LiNbO3-type lithium tantalate, neutral oxygen self-interstitial, 40-atom cell, μi = μi(pure element) by GGA-PBEsol → E_form 1.60 eV
Ge4SSe2Te in R3m, neutral tellurium self-interstitial, 32-atom cell, μi = μi(pure element) by PET-OMAD-S (machine-learned potential) → E_form 1.89 eV
β-Ge3N4 in P63/m, neutral Cu interstitial, 28-atom cell, Ge-rich by DFT-LDA → E_form 3.25 eV
Rb4VS4 in P-43m, neutral sulfur self-interstitial, 36-atom cell, μi = μi(pure element) by GGA-PBE → E_form 0.36 eV
WMoSi4 in Cmmm, neutral silicon vacancy defect (next to 3 Mo, 5 Si and 2 W), 48-atom cell, μi = μi(pure element) by PET-OMat-S (machine-learned potential) → E_form 2.01 eV
Cu3P in P-3c1, neutral Cu-on-P antisite, 24-atom cell, P-rich by RPBE (remark: doubtful: it includes the strain energy of another functional's geometry) → E_form 0.48 eV
Sc2InAlN4 in Cm, neutral scandium antisite on the aluminum site, 32-atom cell, μi = μi(pure element) by r2SCAN+rVV10 (remark: doubtful: it includes the strain energy of another functional's geometry) → E_form -2.18 eV
In3AlO6 in R3, neutral aluminum self-interstitial, 40-atom cell, μi = μi(pure element) by GGA-PBE → E_form 1.26 eV
HfZrTi2O8 in Pmm2, neutral oxygen self-interstitial, 48-atom cell, μi = μi(pure element) by r2SCAN meta-GGA (remark: doubtful: the cells may differ in a second way, such as a distortion that only some of them made, so their differences needn't come from the stated change) → E_form 0.60 eV
Tl4GeSnF12 in P-3m1, neutral fluorine vacancy defect (next to 1 Sn), 36-atom cell, μi = μi(pure element) by SevenNet-l3i5 (machine-learned potential) → E_form 4.06 eV
Y2Hf2O7 (yttrium hafnate) in C2/m, neutral oxygen vacancy defect (4-fold site), 33-atom cell, μi = μi(pure element) by GGA-PBE (remark: doubtful: it includes the strain energy of another functional's geometry) → E_form 6.53 eV
Al2SeS, neutral aluminum vacancy defect (next to 1 Al and 3 S) in a sheet, 36-atom cell, μi = μi(pure element) by PET-OMat-S (machine-learned potential) → E_form 2.08 eV
Cd2TiSnO6 in R3, neutral H interstitial, 40-atom cell, from the pure elements by SevenNet-l3i5 (machine-learned potential) → E_form 0.14 eV
WHfSTe3, neutral sulfur vacancy defect in a sheet, 36-atom cell, μi = μi(pure element) by PET-OMAD-S (machine-learned potential) → E_form 3.30 eV
SiC (silicon carbide) in Imm2, neutral carbon antisite on the silicon site (site 1 of 3), silicon-rich, 30 atoms/cell by GGA-PBE → E_form -0.24 eV
WMo3S6Se2 in P3m1, neutral tungsten antisite on the molybdenum site (site 2 of 3), 36-atom cell, μi = μi(pure element) by r2SCAN meta-GGA (remark: doubtful: it includes the strain energy of another functional's geometry) → E_form 0.32 eV
Mg4SiGe in P4/mmm, neutral germanium antisite on the silicon site, 24-atom cell, μi = μi(pure element) by PBEsol+D3(BJ) (remark: doubtful: it includes the strain energy of another functional's geometry) → E_form -0.41 eV
AlB2N2P in Cm, neutral phosphorus vacancy defect, 36-atom cell, μi = μi(pure element) by SCAN (remark: doubtful: it includes the strain energy of another functional's geometry) → E_form 3.33 eV
LiB2C4 in Cmmm, neutral lithium vacancy defect, 28-atom cell, μi = μi(pure element) by PBE+D3(BJ) (remark: doubtful: it includes the strain energy of another functional's geometry) → E_form 2.56 eV
Bi2Se in P-3m1, neutral bismuth vacancy defect (site 2 of 4), selenium-rich, 36 atoms/cell by MACE-MPA-0 (machine-learned potential) → E_form 1.30 eV
CuPt-type InAlP2, neutral phosphorus antisite on the indium site, 28-atom cell, μi = μi(pure element) by GGA-PBEsol → E_form 1.75 eV
rocksalt sodium chloride, neutral chlorine vacancy defect, chlorine-rich, 32 atoms/cell by vdW-DF (remark: doubtful: it includes the strain energy of another functional's geometry) → E_form 5.79 eV
Sn2S3Te in Ima2, neutral S vacancy (site 1 of 2), 24-atom cell, from the pure elements by LAK (remark: doubtful: it includes the strain energy of another functional's geometry) → E_form 1.41 eV
AlB2-type TiB2 in P6/mmm, neutral C interstitial, 24-atom cell, B-rich by r2SCAN meta-GGA → E_form 6.31 eV